First-principles data

| Crystal | Symmetry | Theory | Result |
|---|---|---|---|
| Ir₂ScZr₂ | Cmcm, #63 | r2SCAN meta-GGA | E_f -0.80 eV atom⁻¹ |
| dyscrasite (Ag₃Sb) | Pmm2, #25 | r2SCAN meta-GGA | bulk modulus K 81 GPa |